Calculated properties

Ni6FeMn in P4/mmm, #123, +1% biaxial strain in the (001) plane
functional: DFT (PBEsol)
V/N: 10.8 Å³/atom

HO in P4_12_12, #92
functional: r²SCAN+D3(BJ)
remark: doubtful
electron effective mass: 2.27 m_e

hexagonal GST-147 in P-3m1, #164, +3% biaxial strain in the (0001) plane, other dimensions held
functional: rev-vdW-DF2
remark: doubtful: the gap is so narrow that the bands may be crossed or inverted
calculated minimum vertical band gap: 0.130 eV

Ti6Hf2CN3 in C2/m, #12
functional: DFT (PBEsol)
V/N: 13.0 Å³/atom

SnSiO4 in I-4, +1% biaxial strain in the (110) plane
functional: PBE+D3(BJ)
electron effective mass: 0.61 m_e

ordered Ba0.5Sr0.5Zr0.5Ti0.5O3 in F-43m, #216
functional: rigid-ion Morse (force field)
V/N: 13.4 Å³/atom

B2 AlSc, -1.2% biaxial strain in the (001) plane
functional: PET-OMAD-S (machine-learned potential)
E_strain: 1.092 meV per atom
⟨σ∥⟩ (tension positive): -0.712 GPa

tetragonal silicon disulfide
functional: DFT-LDA
calculated band-gap energy: 2.61 eV

Pd5Fe3 in Pmm2, #25
functional: EAM (force field)
V/N: 13.6 Å³/atom

Ga2PAs in Pmn21, +1.6% uniaxial strain along [010]
functional: DFT (PBEsol)
E_strain: 1.958 meV per atom
uniaxial stress σ (positive in tension): 1.926 GPa

tetragonal BFO, at 3 GPa
functional: rev-vdW-DF2
maximum spin magnetic moment on a single atom: 3.610 Bohr magnetons
expt.: BiFeO3 (R3c) at ambient pressure: ordered moment = 3.75 μB (for Fe)

ordered W0.5Mo0.5S2, 2D form, -1.5% biaxial strain in its plane
functional: HSE06@PBE
E_vac − E_VBM: 5.93 eV

indium metaphosphate in Cc, #9, +1.6% biaxial strain in the (001) plane
functional: DFT (PBE)
remark: doubtful
hole effective mass mh* harmonically averaged over directions: 7.357 m_e

ordered Cd0.5Hg0.5Se in P-4m2, #115, +1% biaxial strain in the (001) plane, other dimensions held
functional: SevenNet-l3i5+D3(BJ) (machine-learned potential)
lowest zone-centre optic mode frequency (negative when imaginary): 26.99 cm-1

cadmium phosphide in Ia-3, #206
functional: PET-OMat-S (machine-learned potential)
heat of formation: -0.05 eV atom⁻¹
expt.: Cd3P2 (P42/nmc): formation enthalpy = -24 kcal/mol

MgZnSe2 in R-3m
functional: DFT (PBEsol)
V/N: 19.3 Å³/atom